DFT results

formula; symmetry; case; theory; remark; result
c-Si; -; complex of a substitutional S atom and a substitutional Pt atom, charge +1, spin 1/2, about C1 symmetry, nucleus: Si with 4 Si at 2.35 to 2.37 Å, 5.97 Å from the atom with the most spin; DFT-HSE06; the isotropic part lacks core polarization; "smallest-magnitude principal value of the ²⁹Si hyperfine tensor -17.3 MHz; ²⁹Si A-tensor principal component of second-largest magnitude -17.8 MHz; ²⁹Si principal hyperfine coupling constant of largest magnitude -26.9 MHz"
interstitial hydrogen in amorphous indium zinc oxide (In:Zn = 2:1); -; 168-atom sample no. 4; DD-PBE0 + transition-state theory with r2SCAN prefactors; "a learned potential made the glass; the activation energy is too high, to judge by measurements"; "activation energy for defect diffusion (charge +1, 100–400 °C) 1.14 eV; log10 of the frequency factor D_0 for diffusion in cm²/s, charge +1, 100–400 °C -2.2"
AlH(CH₃)₂* → Al(CH₃)₂* + H* on Al-precovered Al/Ir-terminated IrAl(110) (3.9 Al/nm²); -; 1.02 nm² cell; harmonic transition-state theory on rev-vdW-DF2; "this method missed its lab check on clean surfaces' barriers; it may split as it lands; no saddle was found on the path"; "base-10 logarithm of the forward reaction rate constant in s⁻¹ at 200 °C 11.0; base-10 logarithm of the forward reaction rate constant in s⁻¹ at 300 °C 11.6; base-10 logarithm of the forward reaction rate constant in s⁻¹ at 400 °C 12.1"
Mn monomer on Ag(110); -; -; transition-state theory on r2SCAN+rVV10; this method missed its lab check on barriers; "rate constant k_hop(25 °C) per path, second easiest direction 0.00017 s⁻¹; rate constant k_hop(100 °C) per path, second easiest direction 0.32 s⁻¹; rate constant k_hop(250 °C) per path, second easiest direction 1600 s⁻¹; rate constant k_hop(400 °C) per path, second easiest direction 190000 s⁻¹"
a Ge dangling bond (backed by two Si and one Ge) near the interface of SiO2 on relaxed Si0.5Ge0.5(001); -; 0.5 Å into the Si0.5Ge0.5 from interface 2, total charge 0, reaction: Ge• + HCl → Ge-Cl + H; RPBE + transition-state theory with a kT/h prefactor; "one path at one site in one model; a route with other bond changes is lower; the released atom ends up bonded, not free; not checked against measurements"; "log10(k_forward [s⁻¹]), ZPE included, at 125 °C 10.0; log10(k_forward [s⁻¹]), ZPE included, at 400 °C 11.4; log10 k_r (s⁻¹, ZPE-corrected, T = 125 °C) 1.0; log10 k_r (s⁻¹, ZPE-corrected, T = 400 °C) 6.1"
diamond-cubic Ge; Fd-3m; complex of Li in an interstitial position and a substitutional Sn atom, at the measured lattice, charge +1, C2v symmetry, local vibrational mode: the 3rd highest of 3; DFT-HSE06; -; ω_harm (64-site cell, 1 k-point) 348 cm-1
single silicon vacancy near the boundary between SiO₂ and (001) Si₀.₇₅Ge₀.₂₅ epitaxially strained to Si; -; 7.8 Å into the Si0.75Ge0.25 from interface 1, at a site bonded to 1 Ge + 3 Si; DFT-HSE06; "one site in one model; one charge is only metastable; this method missed its lab check; includes rebonding"; "Franck–Condon (vertical) charge transition level, +1 → 0, above the Si₀.₇₅Ge₀.₂₅ valence band edge -0.01 eV; ionic relaxation energy in charge state 0 after a vertical transition from charge state +1 0.15 eV; Franck–Condon (vertical) charge transition level, 0 → +1, above the Si₀.₇₅Ge₀.₂₅ valence band edge -0.37 eV; ionic relaxation energy in charge state +1 after a vertical transition from charge state 0 0.21 eV; configuration coordinate displacement ΔQ for the +1/0 transition 3.7 amu^½ Å"
a-InGaZnO₄ (6.9 OH/nm²); -; band of the O-H stretch of weakly hydrogen-bonded OH bonded to Ga (one mode per cell) at the reacting site before the step O-H* + O-SiH2(NHtBu)* → (O)2SiH2* + tBuNH2 (earlier: SiH2(NHtBu)2 binds at O-H and loses NHtBu as tBuNH2), 1.2 nm² cell; rev-vdW-DF2; "not checked against measurements; one small patch, and a learned potential made the glass"; infrared intensity I_⊥ (per cell, field perpendicular to the surface plane) 17 km/mol
monoclinic HfO₂; P2₁/c; complex of N in an interstitial position and a substitutional Ta impurity at the Hf site, charge 0, on the O site with 3 Hf at 2.04 to 2.14 Å; DFT-r2SCAN; -; "net atomic charge from Bader analysis for one O atom 1.0 Å from the center of the defect -0.82 e; net atomic charge from Bader analysis for one O atom 2.2 Å from the center of the defect -1.33 e; net atomic charge from Bader analysis for one O atom 2.3 Å from the center of the defect -1.25 e; net atomic charge from Bader analysis for one Hf atom 2.4 Å from the center of the defect 2.62 e; net atomic charge from Bader analysis for one O atom 2.6 Å from the center of the defect -1.27 e; net atomic charge from Bader analysis for one O atom 2.7 Å from the center of the defect -1.32 e"
anosovite-type Ta₃N₅; -; Pt in an interstitial position; DD-RSH-CAM; "a lower state may be missing; spin-orbit coupling matters here, and is left out; less sure for a partly filled d or f shell; this method missed its lab check"; "E(+2/0) - E_VBM 1.54 eV; E_CBM - E(+2/0) 0.77 eV"
wurtzite ZnO, clean (10-10) surface; -; ordered monolayer of the amine C8H19N (R-NH2 → RNH2*, R = octyl), 4.47 molecules per nm², 3 per cell; rev-vdW-DF2; -; "count of tail torsion angles in the gauche state 0 per cell; average number of bonds between adsorbate and surface, N_b 1 per molecule; average adsorbate–substrate bond length d(N–Zn) 2.10 Å"
amorphous Ga-Zn oxide (Ga:Zn = 2:1); -; "O atom (bonded to 3 Ga; to 2 Ga and 1 Zn without the defect; 2.11 Å from the defect) at an O vacancy (charge +2; the missing O was bonded to 3 Ga; nearest metals Ga at 1.9 Å, Ga at 1.9 Å, Ga at 2.1 Å, Ga at 3.2 Å and Zn at 3.5 Å)"; DFT-r2SCAN; "not checked against measurements; a learned potential made the glass; includes a lasting rearrangement of the glass; without the cell's charged background, about 0.2 eV higher per unit of positive charge; with the core hole its sign may differ"; "initial-state ΔBE(O 1s) vs. the O mean in the defect-free film 0.84 eV; initial-state chemical shift of the O 1s XPS binding energy from the same atom's defect-free value 0.72 eV"
sinoite (Si₂N₂O); -; substitutional Sb impurity at the Si site, net spin 0 μB at charge +1 and 1 μB at charge 0; DFT-r2SCAN; such barriers missed their lab check, and real ones can be far lower; "classical hole capture barrier at charge 0 from the configuration coordinate diagram 0.15 eV; hole capture barrier from Marcus theory (initial charge state 0) 0.09 eV"
clean Mo(110); -; "surface Mo atom (bonded to 10 Mo, and to C of the adsorbate; level with the adsorbate-free surface's top heavy atom) beside intact adsorbed Hf(NEt2)4, coverage 0.65 per nm²"; r2SCAN+rVV10; -; "minimum bond distance r_min(Mo–Mo) 2.66 Å; length of the longest molybdenum–molybdenum bond 3.16 Å; length of the Mo-C bond to the adsorbed species 2.66 Å"
gas-phase reaction MoH2Cp2 + SiH(OSiH3)3 → MoH(Si(OSiH3)3)Cp2 + H2; -; "second reactant: a molecular model of a hydride; surface modeled: silica"; ωB97M-V//ωB97X-D3(BJ); not checked against measurements; singlet TS enthalpy relative to isolated reactants (T = 298 K) 172.7 kJ mol⁻¹
heterostructure of SiO₂ on 4H-SiC with (1-100) substrate orientation; -; "O atom (bonded to 1 C at 1.45 Å and 1 Si at 1.63 Å with an angle of 118°; 2.6 Å from the defect's centre; 1.0 Å into the amorphous SiO2 from the interface) at a Si dangling bond (backed by three C) (charge -1; 0.2 Å into the 4H-SiC from the interface) in a stack"; DFT-HSE06; one small model of the interface; ground-state O partial charge from intrinsic atomic orbitals -0.66 e
reaction N2H4* → 2 NH2* on Ru(10-15) precovered with 2.2 tmm per nm²; -; 1.35 nm² cell, tmm: trimethylenemethane; optB88-vdW//rev-vdW-DF2; "the same calculation in rev-vdW-DF2 missed its lab check on clean surfaces' barriers; the layer has a lower arrangement that the search missed; counts from the reactant's rearranged layer; the search may have missed a lower arrangement of the layer; any barrier to entering the layer is left out"; E_TS relative to the gas-phase reactant -1.37 eV
Cl-terminated Si₀.₅Ge₀.₅(100)-(2×1) (one Cl per dimer atom); -; recoil ejection of GeCl from the surface, kick 50° from the outward normal at a random open azimuth to the group GeCl as a whole, which has 2 Ge-Ge and 1 Ge-Si bonds to the surface and whose Ge lies 2.05 Å below the highest atom, 1.22 nm² cell at 0 K, one trajectory after a recoil of 8.153 eV; r2SCAN molecular dynamics; -; "attractive force drawing GeCl back to the surface after 216.6 fs 0.16 eV/Å; attractive force drawing GeCl back to the surface after 254.24 fs 0.59 eV/Å; attractive force drawing GeCl back to the surface after 293.99 fs 0.55 eV/Å; attractive force drawing GeCl back to the surface after 345.49 fs 0.24 eV/Å; attractive force drawing GeCl back to the surface after 405.11 fs 0.10 eV/Å"
TiSi; Pnma; free-standing wire, 1.06 nm across and running along [001],, 30 atoms per repeat, as Ti15Si15; DFT-r2SCAN; "magnetic here, unlike the bulk, perhaps spuriously; another spin state competes"; "maximum atomic magnetic moment 0.84 μ_B; min. on-site moment μ_min (negative if antiparallel to μ_max) -0.10 μ_B; Σμ_i over all atoms in the 30-atom cell 2.17 μ_B"
O-deficient orthorhombic Pca2_1 ZrO₂ with uncompensated vacancies on 3.12% of the O sites; -; (111) film at +2% biaxial strain, Zr32O62 cell, uniform polarization reversal through the tetragonal structure; HSE06 on r2SCAN+rVV10 geometries; not checked against measurements; energy barrier for polarization reversal 29.6 meV per formula unit
NiSi₂; Fm-3m; substitutional Rh impurity at the Ni site, rich limits set by the pure elements or spontaneous vacancies, ignoring other compounds; optB86b-vdW on r2SCAN geometries; not checked against measurements; "defect formation energy of dissolved Rh, Ni-rich chemical potentials, bulk Rh reference -0.55 eV; defect formation energy of dissolved Rh, Si-rich chemical potentials, bulk Rh reference -1.53 eV"
interstitial O near the interfaces of the HfO₂/SiO₂ stack on Si(001); -; 0.1 Å into the amorphous SiO2 from interface 2, the first interface of SiO2 with HfO2, bonded to 1 Hf + 1 O + 1 Si at charge 0, bonded to 1 Hf + 1 Si at charge -2; DFT-HSE06; "one site in one model; one charge is only metastable; the defect moves or rebonds away from this site; its depth differs with its charge; this method missed its lab check; includes rebonding"; configuration coordinate displacement ΔQ for the -1/-2 transition 22.5 amu^½ Å
Si₄₀C₄₄H₆₀ model of a-SiC:H at 42 at% H; -; reaction Si-CH3 + H2S → Si-SH + CH4 of one molecule with one Si-CH3 bond, at one 1.88 Å bond picked as typical, with the attacked Si bonded to 4 C, and the leaving C to 3 H and 1 Si at angles of 106°, 108° and 120° to the bond, at the transition state; r2SCAN+rVV10; the glass is a bond-switching model; "wavenumber of the imaginary mode with the remaining glass immobilised 104 cm-1; d(Si–C) between the attacked and leaving atoms 2.59 Å; Si···S separation of the attacked centre and the guest molecule's S 3.64 Å; distance between the attacking molecule's sulfur and the transferring hydrogen 2.33 Å; distance between the leaving C and the transferred H 1.14 Å"
elementary step CH₃CH(CH₃)NCHCH* + * → CH₃C(CH₃)NCHCH* + H* on NiAl(100) with Al termination; -; -; rev-vdW-DF2; not checked against measurements; surface reaction energy ΔE, each adsorbate in its own cell 0.27 eV
amorphous Si3N4 with 4.3 F and 4.3 NH per nm²; -; "C atom (bonded to 3 H and Al; one of 3 alike) of intact adsorbed AlMe3, coverage 0.86 per nm²"; r2SCAN ΔSCF on r2SCAN+rVV10 geometries; "its lab check passed, but had no case like this; one small patch, and a learned potential made the glass; the surface is metastable, as it has a lower form"; binding energy E_b of the carbon 1s level with respect to the vacuum level of the surface without adsorbates (calibrated to one measured line) 287.49 eV
a shorted capacitor of polar (Pca21) Hf0.5Zr0.5O2 (001) between W(110) electrodes; -; 8 cation planes thick, ordered alloy, bcc W strained to fit the film, abrupt single-domain model, polarization counted from cubic fluorite, with Pt in place of the metal of the electrode's first plane at its top interface, polarized toward the top interface; RPBE on r2SCAN+rVV10 geometries; "the same calculation in HSE06 missed its lab check; an electrode reconstructed"; "electron barrier height for polarization directed away from the interface 1.55 eV; electron injection barrier at the electrode to which the polarization points 2.87 eV; hole barrier height for polarization directed away from the interface 2.66 eV; depth of the valence-band maximum below the electrode Fermi level (P toward the interface) 1.34 eV"
indium zinc oxide (amorphous, 1 In per 3 Zn); -; "Zn atom (bonded to 3 O; to 4 O without the defect; 2.46 Å from the defect) at an O vacancy holding one H (charge +1; as H on metal; the missing O was bonded to 1 In and 3 Zn; nearest metals Zn at 1.7 Å, Zn at 2.2 Å, In at 2.2 Å, Zn at 2.5 Å and Zn at 3.2 Å)"; DFT-r2SCAN; "not checked against measurements; a learned potential made the glass; without the cell's charged background, about 0.2 eV higher per unit of positive charge; with the core hole its sign may differ"; "initial-state ΔBE(Zn 1s) vs. the Zn mean in the defect-free film 0.88 eV; initial-state chemical shift of the Zn 1s XPS binding energy from the same atom's defect-free value 0.71 eV"
CH₃CHCHC(CH₃)O* → CH₃CCHC(CH₃)O* + H* on Al/Ru-terminated RuAl(110); -; -; rev-vdW-DF2; -; "C-H separation at the saddle point for the dissociating bond 1.56 Å; imaginary frequency of the transition state (magnitude, rigid slab) 805 cm-1; q_ads(TS), net Bader charge -1.17 e; ZPE(TS) − ZPE(reactant state) -0.17 eV"
amorphous In-Ga-Zn oxide (In:Ga:Zn = 10:1:1); -; "In atom (neighbours O at 2.09, 2.17, 2.19 and 2.22 Å; H at 1.74 Å; nearest metal In at 3.27 Å; 1.74 Å from the defect) at interstitial H (charge -1; as H on metal; nearest metals In at 1.7 Å, In at 2.0 Å, In at 3.1 Å, In at 3.5 Å and Ga at 3.7 Å)"; DFT-r2SCAN; "not checked against measurements; a learned potential made the glass; usually not the lowest form at this charge; without the cell's charged background, about 0.2 eV higher per unit of positive charge; with the core hole its sign may differ"; "initial-state ΔBE(In 1s) vs. the In mean in the defect-free film 0.10 eV; initial-state chemical shift of the In 1s XPS binding energy from the same atom's defect-free value -0.66 eV"
α-AlF₃(01-12) at its sixfold-coordinated site; -; reaction Al* + 3 F* + 2 CO(g) → Al vacancy + AlF3(CO)2(g) at a top Al atom (originally bonded to 6 F), 1.92 nm² cell; ωB97M-V//r2SCAN+rVV10; not checked against measurements; total reaction energy per atom removed 4.55 eV
indium gallium oxide (amorphous, 2 In per 1 Ga); -; O atom (bonded to 2 In and 1 Ga at 1.86 to 2.13 Å), defect-free, quenched sample 4; r2SCAN with semicore states; "such values missed their lab check; a learned potential made the glass"; ¹⁷O quadrupole coupling C_Q (eQV_zz/h) 5.30 MHz
reaction Rh(C2H4)2(Cp)* + H* → Rh(C2H4)2* + CpH* on Rh(100); -; -; r2SCAN+rVV10//rev-vdW-DF2; "the same calculation in rev-vdW-DF2 missed its lab check; an adsorbate's ring lies on the surface, and has nearly left its metal; the path may rise further; the barrier may be far too high, as the path may not begin at the reactant's lowest pose; only an estimate, as no saddle converged"; activation barrier with respect to the separately adsorbed reactants 1.08 eV